Calculated properties

We ran PBE on orthorhombic Ta3NbO10 (Pmm2) and found that its volume is 12.7 Å³ per atom.
When Pb3HfTi2O9 (P4/mmm) is calculated with MACE-MPA-0 (machine-learned potential), the volume is 13.2 Å³ per atom.
We ran PBE on monoclinic Ta3W2Ru5 (P2/m) and found that its volume is 15.6 Å³ per atom.
We ran PET-OMat-S (machine-learned potential) on tetragonal NbZrCN (P4/mmm) (pressure: 8 GPa) and found that its volume is 11.5 Å³ per atom.